Calculated properties

Crystal & Symmetry & Method & Result & experiment \\
\hline
Rh₃YH₆ & R32, #155 & DFT (r2SCAN) & interband contribution to ε2 at 0.5 eV 16; interband contribution to ε2 at 0.75 eV 17; interband contribution to ε2 at 1 eV 21; interband contribution to ε2 at 1.25 eV 22; interband contribution to ε2 at 1.5 eV 14; interband contribution to ε2 at 2 eV 12 & - \\
SrAl2O4 & Ama2 & DFT (r2SCAN) & formation energy from the elements -3.31 eV per atom & SrAl2O4 (SOL-A): formation enthalpy = -559.4 kcal/mol (298 K) \\
InScMnS₃ & Pnma, #62 & DFT (r2SCAN) & Mn–S nearest-neighbor distance 2.38 angstrom; Sc–S nearest-neighbor distance 2.53 angstrom; In–S nearest-neighbor distance 2.69 angstrom & - \\
Ag5Au & P4/mmm & DFT (r2SCAN) & CIELAB lightness L* 98; CIELAB a* -4; CIE b* 11; chroma in the CIE L*a*b* colour space 12 & - \\